Calculations on GaAl4As5 (Cm) (-3% uniaxial strain along [001], other dimensions held) with vdW-DF-cx yield a calculated band gap of 1.14 eV.

With SevenNet-0 (machine-learned potential), we obtain for HfTi3O8 (P-42m) an average volume per atom of 10.3 A^3/atom.